Simulation summary

cubic gallium(III) arsenide (No. 216), Bi on As's site at the Ga core of the perfect 60° dislocation, Burgers vector 1/2⟨110⟩, line along ⟨110⟩, glide plane (111), core structure: glide set, with a 5/7 ring and a single period, one defect per 16.0 Å of line; r2SCAN (remark: this method missed its lab check in Si); defect–dislocation interaction energy at defect charge q = 0, with attraction counted as positive: 0.81 eV
cubic carborundum (No. 216), interstitial Na at the C core of the 90° Shockley partial, Burgers vector 1/6⟨112⟩, line along ⟨110⟩, glide plane (111), core structure: glide set, with the double-period reconstruction, one defect per 12.3 Å of line; dielectric-dependent r2SCAN hybrid on r2SCAN geometries (remark: the same calculation in r2SCAN missed its lab check in Si); defect–dislocation interaction energy at defect charge q = +1, with attraction counted as positive: 3.36 eV